Simulation summary

ferroelectric t-BaTiO3(001) (P4mm) between (001)-oriented platinum plates with no voltage across them, 17 cation planes thick, ending in BaO, fcc Pt strained to fit the film, abrupt single-domain model, with Ca in place of all the outermost cations at its top interface, polarized away from the top interface, reached by spontaneous reversal from the opposite polarity, at the interface that the polarization points away from; r2SCAN+rVV10 (remark: not checked against measurements); number of contacts from film O to electrode Pt, normalized by interface area 6.4 per nm²; shortest distance from a film oxygen atom to an electrode platinum atom 2.01 Å; mean contact distance d(O_film–Pt_electrode) 2.01 Å; number of contacts from film Ca to electrode Pt, normalized by interface area 6.4 per nm²; shortest distance from a film calcium atom to an electrode platinum atom 2.81 Å; mean contact distance d(Ca_film–Pt_electrode) 2.81 Å